We ran GGA-PBE on Al6NbTa in C2/m (C2/m ordering, 83% unlike pairs) (remark: doubtful: it includes the strain energy of another functional's geometry) and found that its energy relative to the C2/m order with 50% unlike pairs is -0.174 meV/atom. We ran GGA-PBEsol on ZnMg2O3 in C2/m and found that its energy relative to the C2/m order with 50% unlike pairs is 4.611 meV/atom.